Computed values

Calculations on strontium indium arsenide (SrIn2As2) (P6_3/mmc) with Boltzmann equation in r²SCAN (remark: without scattering by electrons) yield a κL,max/κL,min at room temperature (r2SCAN, BTE) of 1.36, a lowest principal lattice thermal conductivity at room temperature from the phonon Boltzmann equation with r2SCAN force constants of 4.08 W m-1 K-1 and an average lattice thermal conductivity at room temperature (r2SCAN) of 5.07 W m-1 K-1. Calculations on Cd3SeS2 (Fdd2) with Boltzmann equation in r²SCAN+rVV10 yield a κL,max/κL,min at room temperature (r2SCAN, BTE) of 1.09, a lowest principal lattice thermal conductivity at room temperature from the phonon Boltzmann equation with r2SCAN force constants of 4.08 W m-1 K-1, a mean ratio of phonon line width to phonon frequency at room temperature (DFT-BTE, r2SCAN) of 1.76 % and an average κL at room temperature (BTE, r2SCAN) of 4.27 W m-1 K-1. With Boltzmann equation in r²SCAN, we obtain for Mn3Si2Se6 (P-31c) (remark: without scattering by spins) a κL,max/κL,min at room temperature (r2SCAN, BTE) of 1.62, a lowest principal lattice thermal conductivity at room temperature from the phonon Boltzmann equation with r2SCAN force constants of 1.20 W m-1 K-1 and an average κL at room temperature (BTE, r2SCAN) of 1.70 W m-1 K-1. With Boltzmann equation in r²SCAN, we obtain for magnesium manganese telluride (MgMnTe2) (P-4m2) (remark: without scattering by spins) a κL,max/κL,min at room temperature (r2SCAN, BTE) of 1.08, a lowest principal lattice thermal conductivity at room temperature from the phonon Boltzmann equation with r2SCAN force constants of 12.20 W m-1 K-1 and an average lattice thermal conductivity at room temperature (r2SCAN) of 12.51 W m-1 K-1.